Computed values

With r2SCAN+SOC, we obtain for MgPt5As in P4/mmm (r2SCAN structure) a ballistic conductance per area (across the (001) plane) of 0.378 ×10¹⁵ S/m², a ballistic conductance per area (across the (100) plane) of 0.423 ×10¹⁵ S/m², a ballistic conductance per area (across the (110) plane) of 0.437 ×10¹⁵ S/m², a ballistic conductance per area (across the (101) plane) of 0.425 ×10¹⁵ S/m² and a ballistic conductance per area (across the (111) plane) of 0.435 ×10¹⁵ S/m².
Calculations on PtSbSe in P213 (r2SCAN structure) with r²SCAN yield a ballistic conductance per area (across the (001) plane) of 0.359 ×10¹⁵ S/m², a ballistic conductance per area (across the (110) plane) of 0.341 ×10¹⁵ S/m² and a ballistic conductance per area (across the (111) plane) of 0.348 ×10¹⁵ S/m².
With PBEsol, we obtain for Sc3SnC in Pm-3m, #221 (after r2SCAN structural relaxation) a ballistic conductance per area (across the (001) plane) of 0.404 ×10¹⁵ S/m², a ballistic conductance per area (across the (110) plane) of 0.364 ×10¹⁵ S/m² and a ballistic conductance per area (across the (111) plane) of 0.364 ×10¹⁵ S/m².
With HSE06, we obtain for CaAl2Si2 in P-3m1, #164 (after r2SCAN structural relaxation) (remark: its Fermi surface is small, so slight doping could change this greatly) a ballistic conductance per area (across the (0001) plane) of 0.0180 ×10¹⁵ S/m², a ballistic conductance per area (across the (10-10) plane) of 0.0320 ×10¹⁵ S/m², a ballistic conductance per area (across the (11-20) plane) of 0.0324 ×10¹⁵ S/m² and a ballistic conductance per area (across the (10-11) plane) of 0.0300 ×10¹⁵ S/m².
Calculations on B33 ZrPt (r2SCAN cell and atomic positions, with b > c > a) with LAK (remark: the lattice has imaginary phonons at 295 K in one or more functionals) yield a ballistic conductance per area (across the (111) plane) of 0.463 ×10¹⁵ S/m².
With PBEsol, we obtain for SrPdTl2 in Cmcm (r2SCAN structure, axes a < c < b) a ballistic conductance per area (across the (111) plane) of 0.507 ×10¹⁵ S/m².
With r²SCAN, we obtain for Re2C in P6_3/mmc, #194 (after r2SCAN structural relaxation) a ballistic conductance per area (across the (0001) plane) of 0.903 ×10¹⁵ S/m², a ballistic conductance per area (across the (10-10) plane) of 0.503 ×10¹⁵ S/m², a ballistic conductance per area (across the (11-20) plane) of 0.500 ×10¹⁵ S/m² and a ballistic conductance per area (across the (10-11) plane) of 0.564 ×10¹⁵ S/m².
Calculations on A15 Mo3Al in Pm-3n, #223 with PBEsol (remark: not checked against measurements) yield a ballistic conductance per area (across the (001) plane) of 0.553 ×10¹⁵ S/m², a ballistic conductance per area (across the (110) plane) of 0.489 ×10¹⁵ S/m², a ballistic conductance per area (across the (111) plane) of 0.497 ×10¹⁵ S/m² and a ballistic conductance per area (mean over all planes) of 0.514 ×10¹⁵ S/m².
With PBEsol, we obtain for CuSe in Cmcm, #63 (r²SCAN geometry, a < b < c setting) a ballistic conductance per area (across the (001) plane) of 0.134 ×10¹⁵ S/m², a ballistic conductance per area (across the (100) plane) of 0.400 ×10¹⁵ S/m², a ballistic conductance per area (across the (010) plane) of 0.367 ×10¹⁵ S/m², a ballistic conductance per area (across the (110) plane) of 0.384 ×10¹⁵ S/m², a ballistic conductance per area (across the (101) plane) of 0.391 ×10¹⁵ S/m² and a ballistic conductance per area (across the (011) plane) of 0.342 ×10¹⁵ S/m².
Calculations on YNiGa4 in Cmcm, #63 (r2SCAN cell and atomic positions, with b > c > a) with HSE06 yield a ballistic conductance per area (across the (001) plane) of 0.501 ×10¹⁵ S/m², a ballistic conductance per area (across the (100) plane) of 0.538 ×10¹⁵ S/m², a ballistic conductance per area (across the (010) plane) of 0.357 ×10¹⁵ S/m², a ballistic conductance per area (across the (110) plane) of 0.526 ×10¹⁵ S/m², a ballistic conductance per area (across the (101) plane) of 0.520 ×10¹⁵ S/m² and a ballistic conductance per area (across the (011) plane) of 0.476 ×10¹⁵ S/m².
With TASK, we obtain for Zr4Al3 in P6/mmm, #191 (remark: not checked against measurements) a ballistic conductance per area (across the (0001) plane) of 0.476 ×10¹⁵ S/m², a ballistic conductance per area (across the (10-10) plane) of 0.316 ×10¹⁵ S/m², a ballistic conductance per area (across the (11-20) plane) of 0.313 ×10¹⁵ S/m², a ballistic conductance per area (across the (10-11) plane) of 0.458 ×10¹⁵ S/m² and a ballistic conductance per area (mean over all planes) of 0.415 ×10¹⁵ S/m².
Calculations on ZrNiGa in P-62m, #189 with TASK (remark: not checked against measurements; the lattice has imaginary phonons at 295 K in one or more functionals) yield a ballistic conductance per area (across the (0001) plane) of 0.573 ×10¹⁵ S/m², a ballistic conductance per area (across the (10-10) plane) of 0.0760 ×10¹⁵ S/m², a ballistic conductance per area (across the (11-20) plane) of 0.0770 ×10¹⁵ S/m², a ballistic conductance per area (across the (10-11) plane) of 0.495 ×10¹⁵ S/m² and a ballistic conductance per area (mean over all planes) of 0.296 ×10¹⁵ S/m².